Calculated properties

When the etch reaction LaCl3(s) + 3 CF3COOH(g) → La(CF3COO)3(g) + 3 HCl(g) of LaCl3 bulk (P63/m) is calculated with RPBE//r2SCAN+rVV10 (remark: only r2SCAN+rVV10 has a lab check's verdict), the overall reaction energy per removed atom is 1.30 eV.
When the reaction CH3* + H* → CH2* + H2(g) (elimination from an adsorbed fragment; the group's H leaves with the other site's H) at two neighbouring atoms of a step's edge (C-CH3 and C-H) on stepped 4H-SiC(0001) surface with bilayer steps, H-terminated except at the reaction site (surface supercell of 2.62 nm²) is calculated with r2SCAN+rVV10 (remark: the saddle may be that of another motion), the d(H–H) at the TS (bond formed) is 0.77 Å, the transition-state interatomic distance of the C–H bond broken in the reaction, smaller of two values is 2.19 Å, the R(C-H) in the transition-state geometry, longer of the two bonds broken is 2.37 Å and the lower bound on the magnitude of the imaginary frequency at the transition state is 247 cm⁻¹.
When an ordered monolayer of the sulfonic acid C6H6O3S (R-SO3H → RSO3* + H*, R = phenyl, H* on a surface anion) on bare MgO(100) (4.55 molecules per nm², 2 per cell) is calculated with optB88-vdW on rev-vdW-DF2 geometries (remark: not checked against measurements), the monolayer formation energy per molecule from the uncoated substrate and the vapor (negative values favorable) is -2.41 eV.
We ran r2SCAN+rVV10 on holmium-doped HfO2, monoclinic P21/c polymorph, 6.25% cation-site substitution, 1.56% of O sites vacant as compensation (relaxed lattice parameters and positions (zero stress), one Hf30Ho2O63 SQS, no configurational averaging) (remark: not checked against measurements) and found that its mean optical dielectric constant is 4.51.
When a single Al adatom on V(110) is calculated with transition-state theory on r2SCAN+rVV10 with PBEsol's prefactor (remark: this method missed its lab check on barriers; the slab's magnetism may be an artefact; only a scale, as the barrier is under 3 kT), the Γ_hop per path in the easiest direction at 250 °C is 2.4e+11 s⁻¹ and the Γ_hop per path in the easiest direction at 400 °C is 4.2e+11 s⁻¹.
We ran LAK on r2SCAN geometries on an H atom (neighbours Ga at 1.66 Å (which has 3 O), Ga at 1.78 Å (4 O); nearest O at 2.60 and 2.62 Å) at an O vacancy holding one H (charge +1; as H on metal; the missing O was bonded to 3 Ga; nearest metals Ga at 1.7 Å, Ga at 2.1 Å, Ga at 2.2 Å, Ga at 3.4 Å and Ga at 3.6 Å) in amorphous In-Ga oxide (In:Ga = 1:5) (remark: such values missed their lab check, which had only other elements; a learned potential made the glass; the structure isn't a minimum in HSE06) and found that its C_Q (e²qQ/h) of ²H is 0.080 MHz and its asymmetry parameter of the nuclear quadrupole interaction is 0.26.
When a substitutional Cr impurity at the Ti site (Cr_Ti) in anatase TiO2 (No. 141) (charge +2, spin 1, about Cs symmetry, nucleus: O with 1 Cr at 2.01 Å and 2 Ti at 2.13 to 2.24 Å, 2.01 Å from the atom with the most spin) is calculated with DD-PBE0 on HSE06 geometries (remark: a lower, rearranged state exists; the ground state is unsure), the ¹⁷O A_iso is -22.4 MHz, the ¹⁷O anisotropic HFCC A_aniso (A∥ = A_iso + 2A_aniso) is -62.5 MHz, the eQV_zz/h at the ¹⁷O nucleus is -12.8 MHz and the spin-up minus spin-down electron count in the atom's Voronoi cell is 0.839 electrons.
When a Zn atom (bonded to 4 O at 1.93 to 2.02 Å) (the lower in coupling of 2 such) in a-InGaZnO (In:Ga:Zn = 3:2:1) (defect-free, melt-quenched sample 7) is calculated with HSE06 on r2SCAN geometries (remark: such values missed their lab check; a learned potential made the glass), the C_Q(⁶⁷Zn) is 19.0 MHz.
When cleavage on the (100) plane of HfC (Fm-3m) (cut between atomic planes 2.32 Å apart, with Hf and C outermost on both sides) is calculated with DFT-r2SCAN, the decohesion stress at 0.15 Å opening without atomic relaxation is 19.4 GPa, the decohesion stress at 0.3 Å opening without atomic relaxation is 28.0 GPa, the decohesion stress at 0.45 Å opening without atomic relaxation is 30.4 GPa, the decohesion stress at 0.6 Å opening without atomic relaxation is 29.4 GPa, the decohesion stress at 0.8 Å opening without atomic relaxation is 25.6 GPa and the decohesion stress at 1.05 Å opening without atomic relaxation is 19.7 GPa.
When an added Y atom in hydrogenated amorphous silicon carbide with 42% H (SiC:H) (net charge +3, Fermi energy at midgap, cell average over ground-state sites) is calculated with r2SCAN+rVV10 on r2SCAN geometries (remark: not checked against measurements; the glass is a bond-switching model; the glass settled further in some cells), the solution energy referenced to bulk Y is 3.85 eV and the formation energy with μ_Y set to the energy of an isolated Y atom is -0.48 eV.
When the Y–Y complex (Y_Al–Y_Al) in alpha-Al2O3 (charge +2, spin 1, about C1 symmetry, nucleus: O with 3 Al at 1.87 to 2.02 Å, with the most spin) is calculated with r2SCAN on HSE06 geometries, the eQV_zz/h at the ¹⁷O nucleus is -9.59 MHz and the spin-up minus spin-down electron count in the atom's Voronoi cell is 0.584 electrons.
We ran HISS on missing O atom near the interface of an Al2SiO5 film on GaN(0001) (3.7 Å into a-Al2SiO5 from interface 2, N-face GaN(000-1)/a-Al2SiO5, site bonded to 1 Al and 1 Si) (remark: one site in one model; a metastable level in HSE06; includes a wider rearrangement of the stack; not converged with the cell's size; the same calculation in HSE06 missed its lab check) and found that its thermodynamic charge transition level ε(+1/0) referenced to the GaN valence band maximum is 3.31 eV.
When an O atom (neighbours Ga at 1.88 Å (which has 4 O), Ga at 1.92 Å (4 O), Zn at 2.05 Å (4 O), Zn at 2.11 Å (4 O)) in amorphous gallium-zinc oxide (2:1 Ga:Zn) (no defects, quench #6, broadening = 1 eV, energy calibrated to expt. ZnO peak) is calculated with LAK with a full core hole on r2SCAN geometries (remark: such values missed their lab check; a learned potential made the glass), the oxygen K-edge XAS onset (0.25 Mb cross-section threshold) is 532.92 eV, the O K-edge XAS centroid (528–548 eV) is 538.72 eV, the O K-edge XANES peak energy (peak 1 of 2) is 534.6 eV and the position of the 2nd of 2 oxygen K-edge absorption peaks is 538.7 eV.
We ran r2SCAN + SOC + Boltzmann transport on MoPt2-type WPt2 (remark: the same calculation in r2SCAN missed its lab check) and found that its phonon-limited electrical resistivity along a at 295 K is 10.3 μΩ cm, its phonon-limited electrical resistivity along b at 295 K is 22.5 μΩ cm, its phonon-limited electrical resistivity along c at 295 K is 51.4 μΩ cm and its orientationally averaged phonon-limited resistivity at 295 K is 18.7 μΩ cm.
When an interstitial Ni in porous organosilicate glass (SiCOH) (methyl:Si ratio 2:3) (net charge -1, Fermi energy at midgap, cell average over ground-state sites) is calculated with r2SCAN+rVV10 on r2SCAN geometries (remark: not checked against measurements; the glass is a bond-switching model), the solution energy referenced to bulk Ni is 5.11 eV and the formation energy with μ_Ni set to the energy of an isolated Ni atom is 0.26 eV.
We ran DFT-HSE06 on F_O in low-density a-InGaZnO4 (5.53 g/cm³) (O position, pre-defect bond distances (Å): 1.86 (Ga), 1.94 (Zn), 2.32 (In), 2.40 (In)) (remark: a learned potential made the glass; not checked against measurements; one site in one model) and found that its Fermi level, counted upwards from the conduction band minimum, at which the ion takes two electrons and parts into a neutral O vacancy and a distant ion (charge +1) is 0.39 eV.
When the transformation of Si(NH2)(OSiH3)2(NHSiH3) plus H2O2 into SiH3(NH2) plus Si(NH2)(OOH)(OSiH3)2 under aqueous conditions (pure water as a continuum only, non-dissociated solutes at 1 mol/L) is calculated with PBE0-D3(BJ)/SMD//B3LYP-D4 (remark: checked against only a few measurements), the reaction free energy at 25 °C is -8.9 kJ/mol.
We ran r2SCAN+rVV10 on the reaction O-WF5* + MeNH2 → O-WF4(NHMe)* + HF (co-reactant's ligand exchange; following O-H* + WF6 → O-WF5* + HF; the grafted W is bonded to one O of the surface) on α-cristobalite SiO2(101) surface with 4.9 single silanol groups/nm² (simulation cell of area 1.63 nm²) and found that its shift in the cell's dipole toward the vacuum after the step and purge of any gaseous product, referenced to the pre-step surface is -0.08 e Å.
When the etch step (*Ge)SiHF2 + HF(g) + H2O(g) → *GeH + H2O(g) + SiHF3(g) (HF breaking the last Si-Ge back bond, with H2O as the proton's relay) on Ge(111), with one H on each top Ge atom (1.25 nm² cell) is calculated with r2SCAN+rVV10 (remark: its k-points omit Γ, so the gap may be too wide; other bonds change too), the vacuum-aligned highest occupied level of the product slab, free of gaseous products is -4.69 eV and the lowest unoccupied energy level of the slab relative to vacuum after the reaction step and removal of any gaseous product is -3.20 eV.
We ran DFT-r2SCAN on a Zn atom (bonded to 5 O at 1.91 to 2.40 Å) in amorphous indium-zinc oxide (1:2 In:Zn) (defect-free, melt-quenched sample 3) (remark: such values missed their lab check; a learned potential made the glass) and found that its C_Q(⁶⁷Zn) is -19.1 MHz and its asymmetry parameter of the nuclear quadrupole interaction is 0.39.
When 2 AlH(CH3)2(g) + RuO4(g) → RuAl2(s) + 4 CO(g) + 7 H2(g) is calculated with optB88-vdW//rev-vdW-DF2 (remark: this method missed its lab check, putting depositions too far uphill), the ΔE_rxn (electronic) is -0.89 eV, the reaction free energy at 200 °C with each gas at 1 bar is -6.36 eV, the reaction free energy at 300 °C with each gas at 1 bar is -7.28 eV and the reaction free energy at 400 °C with each gas at 1 bar is -8.20 eV.
When Rh(Me-amd)(CO)2 + CH3 → Rh(CH3NC(CH2)NCH3)(CO)2 + CH4 in the gas phase (Me-amd: N,N'-dimethylacetamidinate) is calculated with ωB97M-V//ωB97X-D3(BJ) (remark: this method missed its lab check on transition metals' reaction enthalpies), the enthalpy change of the reaction at 298 K is -34.3 kJ/mol, the Δ_rG(100 °C, 1 bar) is -30.4 kJ/mol, the Δ_rG(200 °C, 1 bar) is -29.7 kJ/mol, the Δ_rG(300 °C, 1 bar) is -28.9 kJ/mol and the Δ_rG(400 °C, 1 bar) is -28.2 kJ/mol.
We ran DFT-HSE06 on the O–Ti complex (O_N–Ti_Al) in w-AlN (charge +1, spin 1/2, about Cs symmetry, nucleus: Al with 4 N at 1.89 to 1.90 Å, 3.18 Å from the atom with the most spin, mean of 2 alike) (remark: the isotropic part lacks core polarization) and found that its smallest-magnitude principal value of the ²⁷Al hyperfine tensor is 2.59 MHz, its principal ²⁷Al hyperfine coupling of second-largest magnitude is 3.45 MHz and its principal ²⁷Al hyperfine coupling of largest magnitude is 5.01 MHz.
We ran r2SCAN+rVV10 on an F atom (bonded to S, and to Ru of the surface; one of 2 alike) of intact adsorbed SF4 on Ru(0001), with a quarter layer of O in hcp hollows (2×2) (coverage 0.99 per nm²) (remark: at best metastable, as a reacted form is lower; a bond of the surface opens) and found that its internuclear distance of the fluorine-sulfur bond is 1.84 Å, its F–Ru bond length to the surface is 2.19 Å and its height relative to the topmost heavy atom of the surface before adsorption is 1.0 Å.
We ran r2SCAN on r2SCAN+rVV10 geometries on a C atom (in C8H24N4Zr; bonded to 3 H and N; one of 8 alike) of reacted Zr(NMe2)4 (split into C4H12F2N2Zr (with F2 from the slab, with no bond to the surface) and 2 × C2H6N (on Si)) on (2×1)-reconstructed Si(100) surface with each dimer atom capped by one F (at a coverage of 0.85/nm²) (remark: other products may be lower) and found that its atoms-in-molecules (AIM) charge on C in the ground state is 0.39 e, its atoms-in-molecules (AIM) charge on C with the core vacancy present and its charge counted is -0.76 e, its core-hole-induced increase in the adsorbate's Bader electron count (overestimates CT) is 0.16 and its highest minus lowest initial-state C 1s core-level shift (CLS) among like atoms is 0.63 eV.
We ran HSE06 on r2SCAN geometries on a Ga atom (bonded to 4 O; 3.98 Å from the defect) at interstitial H (charge -1; as H on metal; nearest metals Zn at 1.6 Å, Ga at 1.8 Å, Ga at 2.4 Å, Ga at 2.8 Å and Ga at 2.9 Å) in a-InGaZnO (In:Ga:Zn = 1:4:1) (remark: such values missed their lab check; a learned potential made the glass; usually not the lowest form at this charge; includes a lasting rearrangement of the glass) and found that its quadrupole interaction constant C_Q of the ⁷¹Ga nucleus is -7.1 MHz.
We ran rev-vdW-DF2 on a bilayer of ZrSSe (S-Zr-Se from the bottom) on ZrSSe (Se-Zr-S from the bottom) in AcB AcB stacking (stacking order: bottom → top, anions: uppercase) (remark: not checked against measurements) and found that its valence band edge referenced to the upper vacuum level is -5.991 eV and its conduction-band minimum (CBM) measured from the upper-surface vacuum level is -5.434 eV.
When Si-H oxidation in Si(OSiH3)3-H by aqueous H2SO5 (Si native oxide cluster model) (3 extra explicit H2O, preassociated etchant at 1 mol/L, multistep oxidation) is calculated with ωB97M-V/SMD//B3LYP-D4 (remark: this method missed its lab check), the activation free energy at 25 °C (largest rise from the reactants or any earlier minimum) is 126.8 kJ/mol and the log10(k_Eyring/s⁻¹) per bond at 25 °C with 1 mol/L pre-associated etchant is -9.4.
When the reaction SiHCl3* → SiHCl2* + Cl* on Si-terminated NiSi2(111) precovered with 1.7 PF3 per nm² (A = 1.15 nm²) is calculated with harmonic transition-state theory on RPBE//rev-vdW-DF2 (remark: DFT didn't follow the whole path), the log10 of the reactive uptake coefficient at 300 °C, excluding site blocking by the layer is -12.4.
We ran r2SCAN on PBEsol geometries on interstitial Cl at the 1/2⟨111⟩ screw dislocation in Ta (Im-3m) (Burgers vector 1/2⟨111⟩, line along ⟨111⟩, one defect per 8.5 Å of line) (remark: this method missed its lab check) and found that its defect–dislocation interaction energy, with attraction counted as positive is 0.58 eV.
When a substitutional C impurity at the O site (C_O) in zincite (ZnO) (spin magnetic moments of 0 and 1 μB in charge states +6 and +5, respectively, metastable in charge state +6) is calculated with HISS (remark: one charge is never the lowest (negative U); an unsure charge correction), the configuration coordinate displacement ΔQ for the +6/+5 transition is 10.70 amu^½ Å and the largest atomic displacement between the +6 and +5 charge states is 0.88 Å.
We ran optB86b-vdW on r2SCAN geometries on Ti_i migration in trigonal Ta2C (No. 164) (remark: not checked against measurements; a lower, disordered structure isn't counted) and found that its migration energy in the (001) plane is 2.24 eV, its upper bound on the 3D migration barrier is 3.04 eV and its solution energy at the highest saddle point, relative to bulk Ti is 8.77 eV.